Simulation summary

Crystal	Case	Method	Remark	Result
Sb at the Cu/TiN coincidence phase boundary with (111) planes facing each other and Ti-terminated TiN	one impurity atom per 0.66 nm², near-coincidence match of 4:3 surface cells, in-plane rotation 30°, misfit accommodated by straining TiN -2.4% and -2.4%	RPBE	the same calculation in r2SCAN missed its lab check; an idealized interface, with no sites tried inside the TiN; the conductor would break within itself first	Rice-Wang strengthening energy per solute atom (positive = strengthening, negative = embrittling), solute remaining on the Cu surface -0.97 eV
Mg at the Σ19 (116)[1-10] STGB in bcc Mo	one solute per 0.61 nm² of boundary area	RPBE	only its sign in r2SCAN was checked against measurements	effect of solute on work of separation, per solute atom, Rice-Wang (positive = cohesion-enhancing, negative = embrittling), without solute rearrangement to other surface sites -0.52 eV
Cl substituting for Co at the coincidence interface of B20 CoSi(001) with bcc Ta(110)	one solute atom per 1.15 nm², matched at 6:15 surface cells, rotated by 1°, Ta strained by 2.7% and -3.2%	PBEsol	the same calculation in r2SCAN missed its lab check; an idealized interface, with no sites tried inside the Ta; the interface was relaxed in a higher electronic state; the conductor would break within itself first	Δ(2γ_int) per solute atom in the Rice-Wang model, solute on the CoSi fracture surface (negative = embrittling) -3.14 eV
Ti on Ni sites at the coincidence-matched interface of N-terminated wurtzite AlN(000-1) with NiAl(110)	one impurity atom per 0.93 nm², near-coincidence match of 8:11 surface cells, in-plane rotation 12.4°, misfit accommodated by straining AlN 3.7% and -2.7%	RPBE	the same calculation in r2SCAN missed its lab check; an idealized interface, with no sites tried inside the AlN; the conductor would break within itself first	Δ(2γ_int) per solute atom in the Rice-Wang model, solute on the NiAl fracture surface (negative = embrittling) -0.46 eV
Ru at the coincidence interface of Ir(111) with Ti(0001)	one solute atom per 1.02 nm², matched at 16:13 surface cells, rotated by 13.9°, Ti strained by 2.7% and 2.7%	r2SCAN	this method missed its lab check; an idealized interface, with no sites tried inside the Ti; the interface's composition is only metastable; a lower structure may exist; the conductor would break within itself first	Rice-Wang strengthening energy per solute atom (positive = strengthening, negative = embrittling), solute remaining on the Ti surface 0.06 eV; areal change in interface separation energy caused by the solute, solute left on the Ti surface 0.01 J m-2
Ar at the Mo(110)/TiN(001) coincidence interface	one impurity atom per 0.84 nm², near-coincidence match of 12:10 surface cells, in-plane rotation 26.2°, misfit accommodated by straining TiN -1.9% and -4.1%	PBEsol	the same calculation in r2SCAN missed its lab check; an idealized interface, with no sites tried inside the TiN; the fracture surfaces are metastable	Rice-Wang strengthening energy per solute atom (positive = strengthening, negative = embrittling), solute remaining on the Mo surface -4.91 eV
W at the coincidence boundary between Cu (111) and 3C-SiC (-1-1-1) terminated by C	one impurity atom per 0.72 nm², near-coincidence match of 13:9 surface cells, in-plane rotation 13.9°, misfit accommodated by straining SiC -1.4% and -1.4%	PBEsol	the same calculation in r2SCAN missed its lab check; an idealized interface, with no sites tried inside the SiC	Rice-Wang strengthening energy per solute atom (positive = strengthening, negative = embrittling), solute remaining on the Cu surface 0.85 eV
Mo substituting for Ni at the (101) twin boundary in MnP-type NiSi	one solute atom per 1.01 nm²	r2SCAN	not checked against measurements; the fracture surfaces are metastable	ΔW_sep per solute atom (Rice-Wang), solute at the most stable site of either fracture surface, negative for embrittlement -1.26 eV; areal change in separation energy caused by the solute, for the most favorable site on either fracture surface -0.20 J m-2; free-surface segregation energy ΔE_seg^FS in NiSi, relative to the solute on a substitutional bulk site, for the most stable site on either fracture surface (negative = segregation favored) -1.49 eV
interstitial B at the coincidence interface of tetragonal MoSi2(110) with N-terminated wurtzite AlN(000-1)	one impurity atom per 0.71 nm², near-coincidence match of 4:9 surface cells, in-plane rotation 0.1°, misfit accommodated by straining AlN -2.8% and -3.1%	RPBE	the same calculation in r2SCAN missed its lab check; an idealized interface, with no sites tried inside the AlN; the fracture surfaces are metastable; the conductor would break within itself first	Δ(2γ_int) per solute atom in the Rice-Wang model, solute on the MoSi2 fracture surface (negative = embrittling) -0.46 eV
V at the Ru/TiN coincidence phase boundary, (0001) plane of Ru against the Ti-terminated (111) plane of TiN	one impurity atom per 1.01 nm², near-coincidence match of 16:13 surface cells, in-plane rotation 13.9°, misfit accommodated by straining TiN 0.3% and 0.3%	r2SCAN	this method missed its lab check; an idealized interface, with no sites tried inside the TiN; the conductor would break within itself first	Rice-Wang strengthening energy per solute atom (positive = strengthening, negative = embrittling), solute remaining on the Ru surface -0.46 eV; areal change in interface separation energy caused by the solute, solute left on the Ru surface -0.07 J m-2
fluorine solute at the Σ11[1-10](113) symmetrical tilt grain boundary in face-centered cubic gold	one solute per 0.71 nm² of boundary area	r2SCAN	only its sign was checked against measurements	ΔW_sep per solute atom (Rice-Wang), solute at the most stable site of either fracture surface, negative for embrittlement -1.07 eV; areal change in separation energy caused by the solute, for the most favorable site on either fracture surface -0.24 J m-2
substitutional Ti on Si sites at the (103)[010] symmetric tilt grain boundary of C11b-MoSi2	one solute per 0.99 nm² of boundary area	PBEsol	not checked against measurements	ΔW_sep per solute atom (Rice-Wang), solute at the most stable site of either fracture surface, negative for embrittlement 0.19 eV
Ru substituting for Co at the Σ3 (112)[1-10] symmetric tilt boundary in fluorite CoSi2	one solute per 1.04 nm² of boundary area	RPBE	not checked against measurements; the fracture surfaces are metastable	ΔW_sep per solute atom (Rice-Wang), solute at the most stable site of either fracture surface, negative for embrittlement 0.01 eV
substitutional Co_Si at the coincidence-site interface of C54-structure TiSi2(001) with 3C-SiC(111) terminated by Si	area per solute 0.59 nm², commensurate at 3:7 surface cells, twist angle of 10.7°, in-plane strains of 1.6% and 1% in SiC, lattice axes labelled a < b < c	RPBE	the same calculation in r2SCAN missed its lab check; an idealized interface, with no sites tried inside the SiC	Δ(2γ_int) per solute atom in the Rice-Wang model, solute on the TiSi2 fracture surface (negative = embrittling) 0.18 eV
F at the (11-23)[1-100] symmetric tilt grain boundary in hcp Ru	one solute atom per 0.83 nm²	r2SCAN	only its sign was checked against measurements; the host has moments that may be an artifact	ΔW_sep per solute atom (Rice-Wang), solute at the most stable site of either fracture surface, negative for embrittlement -3.54 eV; areal change in separation energy caused by the solute, for the most favorable site on either fracture surface -0.69 J m-2
Ru at the coincidence interface of Ir(111) with bcc Ta(110)	one solute atom per 0.77 nm², matched at 6:5 surface cells, rotated by 19.5°, Ta strained by 0.8% and -1.3%	PBEsol	the same calculation in r2SCAN missed its lab check; an idealized interface, with no sites tried inside the Ta; the conductor would break within itself first	Rice-Wang strengthening energy per solute atom (positive = strengthening, negative = embrittling), solute remaining on the Ir surface -0.12 eV